First-principles data

crystal & system & functional & remark & result \\
\hline
amorphous SiO$_{2}$ surface bearing 4.1 OH groups per nm² & reaction [C4H12NSi]* + Ru(C6H6)(chd) → [C4H12NSi]Ru(C6H6)* + chd (Ru(C6H6)(chd) = (benzene)(1,3-cyclohexadiene)ruthenium) at a full inhibitor layer of bis(dimethylamino)dimethylsilane (bound by SiMe2(NMe2)2 + H* → SiC4H12N* + C2H7N; 2.1 per nm²), 1.45 nm² periodic slab, gas held at 10 Pa & transition-state theory on optB88-vdW//r2SCAN+rVV10 & not checked against measurements; from a constrained structure, not a true saddle; one patch of a glass that a learned potential made; the slab has a lower form; the true top may be higher; with estimated vibrations & log10 of the first-order rate constant for reaction of the adsorbed species, in s⁻¹, at 250 °C -18.0 \\
amorphous Si$_{3}$N$_{4}$, surface groups: 4.3 NH$_{2}$/nm² + 4.3 NH/nm² & reaction [C11H19O2]* + MoCl5 → Cl* + [C11H19O2]MoCl4 at a full inhibitor layer of 2,2,6,6-tetramethyl-3,5-heptanedione (enol) (bound by Hthd + NH2* → C11H19O2* + NH3; 1.7 per nm²), less one molecule per cell,, 1.16 nm² periodic slab, gas held at 10 Pa & transition-state theory on rev-vdW-DF2//r2SCAN+rVV10 & not checked against measurements; a higher saddle may lie on the way; from a constrained structure, not a true saddle; its edge-sharing tetrahedra may be unusually reactive; one patch of a glass that a learned potential made; the adsorbed precursor is ionized, so this holds only at about one per cell; the reference layer relaxed to a lower form; the slab has a lower form; with estimated vibrations & log10 of the first-order rate constant for reaction of the adsorbed species, in s⁻¹, at 400 °C -14.5 \\